Calculated properties

formula, case, functional, remark, result
S on the Si site at the (101) twin boundary in C54 TiSi2, "substituting for Si 2.0 Å from the boundary plane, one solute atom per 0.80 nm², with a the shortest axis and c the longest", r²SCAN, not checked against measurements, segregation energy from a substitutional site in bulk TiSi2 (negative if bound) 0.33 eV
Al substituting for Ti at the coincidence interface of C54 TiSi2(001) with Si-terminated 3C-SiC(111), "one solute atom per 0.59 nm², matched at 3:7 surface cells, rotated by 10.7°, SiC strained by 1.6% and 1%, with a the shortest axis and c the longest", GGA-PBEsol, "not checked against measurements; an idealized interface, with no sites tried inside the SiC", segregation energy from a substitutional site in bulk TiSi2 (negative if bound) (most stable site) -1.09 eV
As_Si at the coherent C54-TiSi2(001)/O-terminated SiO2(0001) (α-quartz) interface, "one solute atom per 0.59 nm², matched at 1:1 surface cells, rotated by 0.1°, SiO2 strained by -2.9% and -3.4%, with a the shortest axis and c the longest", RPBE, "not checked against measurements; an idealized interface, with no sites tried inside the SiO2", segregation energy from a substitutional site in bulk TiSi2 (negative if bound) (most stable site) -0.47 eV
Cl substituting for Si at the coincidence interface of C54 TiSi2(001) with Ti-terminated TiN(111), "one solute atom per 1.38 nm², matched at 7:19 surface cells, rotated by 4.2°, TiN strained by -3.1% and -3.6%, with a the shortest axis and c the longest", r²SCAN, "not checked against measurements; an idealized interface, with no sites tried inside the TiN; may not be fully relaxed; the host has moments that may be an artifact; the interface was relaxed in a higher electronic state", segregation energy from a substitutional site in bulk TiSi2 (negative if bound) (most stable site) -1.62 eV